Calculated properties

Crystal & Symmetry & Method & Remark & Magnetic moment [μB/atom] \\
\hline
cubic intermetallic Au$_7$Co & #225 & HSE06 hybrid DFT & not the ground state & 0.3 \\